Computed values

[r2SCAN ΔSCF on r2SCAN+rVV10 geometries] bare RuAl (110) substrate, F atom (bonded to Ta; F-Ta 1.88 Å) of intact adsorbed TaF5, θ = 1.00 nm⁻² (remark: not checked against measurements): initial-state part of the F 1s shift (relative to F bonded to Ta in gaseous TaF5, 1.84 Å from its heavy neighbour, after adding the adsorbate-free surface's work function) = -2.15 eV
[r2SCAN ΔSCF on r2SCAN+rVV10 geometries] pristine molybdenum (110) substrate, F atom (bonded to Mo; one of 2 alike) of intact adsorbed MoF6, θ = 0.89 nm⁻² (remark: not checked against measurements; at best metastable, as a reacted form is lower): initial-state term of ΔE_B(F 1s) relative to F attached to Mo in MoF6 gas, after adding the work function Φ of the adsorbate-free surface = -2.27 eV
[r2SCAN ΔSCF on r2SCAN+rVV10 geometries] OH-terminated amorphous Al2O3 (7.2 OH nm⁻²), F atom (bonded to Cl; one of 2 alike) of intact adsorbed ClF3, θ = 0.90 nm⁻² (remark: not checked against measurements; one small patch, and a learned potential made the glass; the surface is metastable, as it has a lower form; at best metastable, as a reacted form is lower): initial-state part of the F 1s shift (relative to F bonded to Cl in gaseous ClF3, 1.71 Å from its heavy neighbour) = 0.18 eV
[r2SCAN ΔSCF on r2SCAN+rVV10 geometries] bare non-crystalline InGaZnO4, F atom (bonded to W; one of 4 alike) of intact adsorbed WF6, θ = 0.86 nm⁻² (remark: not checked against measurements; one small patch, and a learned potential made the glass; partly dissociated, with a bond stretched by over 18%; a bond of the surface opens): F 1s initial-state shift vs. W-bound F in WF6(g) = -0.74 eV
[r2SCAN ΔSCF on r2SCAN+rVV10 geometries] Si3N4(0001) (β phase, NH2: 6.0 nm⁻², NH: 6.0 nm⁻²), F atom (in ClF, which has no bond to the surface; bonded to Cl; accepting an H bond from N) of reacted ClF3 (split into ClF2 (with no bond to the surface) and F (on N)), θ = 0.67 nm⁻² (remark: not checked against measurements; other products may be lower): initial-state part of the F 1s shift (relative to F bonded to Cl in gaseous ClF3, the mean over its unlike such atoms) = -3.14 eV
[r2SCAN ΔSCF on r2SCAN+rVV10 geometries] bare TiN (100) substrate, F atom (in C4F5; bonded to C; one of 4 alike) of reacted hexafluorobutadiene (split into C4F5 (on Ti) and F (on Ti)), θ = 0.86 nm⁻² (remark: not checked against measurements; other products may be lower): initial-state part of the F 1s shift (relative to F bonded to C in gaseous C4F6, 1.31 Å from its heavy neighbour, after adding the adsorbate-free surface's work function) = -1.84 eV
[r2SCAN ΔSCF on r2SCAN+rVV10 geometries] amorphous SiO2 with 2.1 OSiMe3 and 2.1 OH per nm², F atom (in F5Mo; bonded to Mo; one of 5 alike) of reacted MoF6 (split into CH3F5Mo (with CH3 from the slab, with no bond to the surface) and F (on Si)), θ = 0.69 nm⁻² (remark: not checked against measurements; one small patch, and a learned potential made the glass; the surface is metastable, as it has a lower form; other products may be lower): F 1s initial-state shift vs. Mo-bound F in MoF6(g) = -1.62 eV